First-principles data

* orthorhombic Al6P5As [C222], substitutional Zn impurity at the Al site (next to 1 As and 3 P), 1 in every 24 substituted: HSE06 calculated largest gap near E_F 2.019 eV, calculated energy separation between the highest filled and lowest empty states 0.000 eV
* HfTaSe3Te [P3m1], Sb substituting for Te, 1 in 4: r2SCAN+rVV10+SOC (remark: doubtful) substitution energy 0.89 eV
* trigonal ZrNbMn4 [P-3m1]: r2SCAN (remark: doubtful: the cells may be in different spin or electronic states, so their differences needn't come from the stated change) elastic stiffness constant C33 206.9 GPa, elastic stiffness constant C44 80.90 GPa
* Mg6Ir2Rh, film with its surfaces parallel to the (0001) planes, ~8 Å thick, indexed on the ordered crystal's axes, outermost Mg replaced by Hg: HSE06 work function Φ 4.12 eV
* B2 YbIr: PET-OMat-S (machine-learned potential) enthalpy of formation -0.92 eV/atom
* Sc2HfRu3 [P4/mmm], (101) surface, 12.1 Å film: rev-vdW-DF2 electronic DOS in a window of about ±0.2 eV centered on the Fermi energy 0.690 states/eV per atom
* tetragonal SrMg4La5 [P4/mmm], substitutional Zr impurity at the La site (8-fold site), 1 in every 20 substituted: HSE12s electronic DOS in a window of about ±0.4 eV centered on the Fermi energy 0.974 states/eV per atom
* monoclinic Hf2Ti3Si4 [P2_1/c]: PBEsol electronic DOS in a window of about ±0.4 eV centered on the Fermi energy 0.588 states/eV per atom
* MnPd4Cu4, (110) film, about 11 Å thick (on the ordered crystal's own axes): r2SCAN total magnetic moment per atom 0.51 μ_B/atom
* Sc8AgGa2 [C2/m], neutral Sc vacancy (13-fold site), 33-atom cell: HSE06 (remark: doubtful: a label or description may not fit the structure that was computed) electronic DOS in a window of about ±0.4 eV centered on the Fermi energy 0.787 states/eV per atom
* La2ScAlO6 [P21/c], Ca substituting for Sc, 1 in 4: HSE06 (remark: doubtful: it includes the strain energy of another functional's geometry) substitution energy 5.99 eV
* tetragonal La5TlSe4 [I4/m]: SOGGA electronic DOS in a window of about ±0.4 eV centered on the Fermi energy 0.497 states/eV per atom